Simulation summary

With r2SCAN+rVV10, we obtain for sodium auride (P6$_{3}$/mmc) a magnetic moment of 0.00 μB per atom.
With r2SCAN, harmonic, we obtain for TiBeSi (P63/mmc) a r2SCAN frequency of the lowest optical mode at Γ (negative values denote imaginary frequencies) of 246 cm-1, a highest optical phonon frequency at the Gamma point calculated with r2SCAN without LO/TO splitting of 707 cm-1, a lowest cell-doubling phonon frequency (r2SCAN, negative if imaginary) of 107 cm-1, a phonon ω$_{min}$ (r2SCAN, negative if imaginary, else 0) of 0 cm-1, a highest phonon frequency calculated with r2SCAN of 741 cm-1 and an average phonon frequency ⟨ω⟩ calculated with r2SCAN of 374 cm-1.
With AMSET without the carriers' screening of phonons (r2SCAN's bands fitted to HSE06's, with spin-orbit coupling), we obtain for CsNbMoTe$_{4}$ (Pbcm) (temperature: 600, bands: hse06, carriers: holes, doping: 19) a p-type Seebeck coefficient S (10¹⁹ cm⁻³, 600 K, AMSET) of 390 μV K⁻¹, a p-type PF_max (AMSET, 600 K) of 5.8 μW/(cm K²), a doping-optimised p-type AMSET power factor along the most favourable axis at 600 K of 9.2 μW/(cm K²), a p-type power factor anisotropy at 600 K (AMSET, best-axis peak over worst-axis value at the same doping) of 76.3 and a dimensionless figure of merit at 600 K, optimized over hole concentration, for an assumed phonon thermal conductivity of 0.31.
With r2SCAN+rVV10, we obtain for LaSc$_{4}$S$_{6}$ (C2) a magnetic moment of 0.00 μB per atom.
Calculations on cubic indium mononitride with r2SCAN+rVV10 yield a modulus of elasticity in shear of 54 GPa and an E of 143 GPa.
With r2SCAN+U, we obtain for Tl$_{2}$RuO$_{4}$ (Pnma) a highest magnetic moment on any atom of 0.78 Bohr magnetons, a J$_{s}$ of 0.00 T and a min(E$_{non}$-FM) − E$_{FM}$ of -8 meV per magnetic atom.
With r2SCAN meta-GGA, we obtain for Be$_{2}$Al$_{2}$O$_{5}$ (C222$_{1}$) an electronic dielectric permittivity ε$_{el}$ (r2SCAN meta-GGA) of 3.00.
With r2SCAN meta-GGA, we obtain for the (41$\bar{5}$0) surface of Cs$_{2}$Rb$_{3}$KTa$_{2}$O$_{8}$ (R3) a specific surface energy of 0.26 J/m².
With r2SCAN meta-GGA, we obtain for MgRhPdSb (P4/nmm) a highest magnetic moment on any atom of 0.39 Bohr magnetons, a J$_{s}$ of 0.00 T, an absolute spin polarisation at the Fermi level of 0.00 % and a min(E$_{non}$-FM) − E$_{FM}$ of -14.7 meV per magnetic atom.
With r2SCAN+U, we obtain for LiCoSiO$_{4}$ (P4$_{1}$22) a magnetic moment of 0.00 μB per atom.
With r2SCAN meta-GGA, we obtain for Nb$_{8}$V (I4/mmm) an E$_{f}$ of 0.01 eV atom⁻¹.
In experiments on LiGaO2 (orthorhombic, Pna21), the band gap is 5.6 eV. In experiments on LiGaO2 (orthorhombic, class 2mm, Pna21), the density is 4.19 g/cm³. Calculations on LiGaO2 (Cm) with HSE06 hybrid DFT yield a theoretical lowest direct bandgap of 3.34 eV, a D$_{calc}$ of 4.22 g/cm3 and a signed distance to the hull of all other phases (positive above) of 24 meV atom⁻¹.
With r2SCANh, we obtain for Ga$_{3}$Ge$_{2}$AsSe$_{3}$ (P2$_{1}$) a theoretical energy band gap of 1.89 eV.
With r2SCAN meta-GGA, we obtain for TiTa$_{5}$C$_{6}$ (C2/m) an atomic volume of 11.0 Å3/atom.
With r2SCAN+rVV10, we obtain for Mg2Sb3(BF4)4F9 (P1) an atomic volume of 12.6 Å3/atom.
With G0W0 from r2SCAN, we obtain for BiZn2AlTe2 (P3m1) (start: r²SCAN, carriers: holes) a hole mass m$_{h}$ at the G_0W_0 level (min. over directions) of 0.11 mₑ, a G₀W₀ quasiparticle hole mass in the direction of largest mass of 5.99 mₑ, an assured hole density-of-states effective mass (G0W0) of 0.33 mₑ, a hole complexity factor (G0W0) of 2.8 and an assured hole Fermi-surface complexity factor N$_{v}$*K* at the G₀W₀ level of 2.8.
Calculations on HgNi$_{3}$O$_{2}$(TeO$_{3}$)$_{2}$ (R$\bar{3}$m) with r2SCAN+U yield a D$_{calc}$ of 6.75 g/cm3 and a signed distance to the hull of all other phases (positive above) of 52 meV atom⁻¹.
With a fit to the RPA's screening (on r2SCAN's bands), we obtain for LaAlN$_{2}$ (Pna2$_{1}$) an inverse range of the dielectric screening of 1.35 Å⁻¹.
With r2SCAN meta-GGA, we obtain for PtGa2 (I4/mcm) a D$_{calc}$ of 11.26 g/cm3, an atomization energy per atom of 4.25 eV atom⁻¹ and a N(E$_{F}$) of 0.37 per eV per atom.
Calculations on tolovkite (IrSbS) (P213) with r2SCAN+rVV10 yield a bulk modulus K of 158 GPa.
With r2SCAN meta-GGA, we obtain for IrPS (P213) a bulk modulus K of 205 GPa.
With r2SCAN meta-GGA, we obtain for NaPdAl4As2 (R-3m) an atomic volume of 19.9 Å3/atom.
With r2SCAN meta-GGA, we obtain for YSbSe (P4/nmm) a D$_{calc}$ of 6.30 g/cm3, a signed distance to the hull of all other phases (positive above) of 8 meV atom⁻¹, an atomization energy per atom of 4.59 eV atom⁻¹ and a N(E$_{F}$) of 0.07 per eV per atom.
Calculations on zinc germanium dinitride (Pna2$_{1}$) (temperature: 300, mass of: Ge, mass: 65.4) with Boltzmann equation in PET-MAD, on a structure that the potential relaxed and DFT didn't, with Ge's mass set to 65.4 yield a wave-like tunneling fraction of κ$_{L}$ at 300 K from the Boltzmann transport equation with a machine learning potential and one element's atomic mass altered of 0.35 %, a four-phonon scattering fraction for heat-carrying phonons at 300 K (BTE, MLIP, one element's mass changed) of 4.0 %, a mean free path Λ$_{50}$ at which the normalized cumulative κ$_{lat}$ reaches 0.5 (BTE with an ML potential, one element's mass modified, T = 300 K) of 431.7 nm, a lattice thermal conductivity along the a axis at 300 K from the Boltzmann transport equation using a machine learning interatomic potential, with the mass of one element altered of 63.42 W m-1 K-1, a MLIP-based phonon thermal conductivity in the b direction at 300 K from Boltzmann transport theory with one element's mass artificially altered of 59.89 W m-1 K-1 and a c-axis κ$_{L}$ at 300 K (MLIP, phonon BTE, one element's mass modified) of 67.78 W m-1 K-1.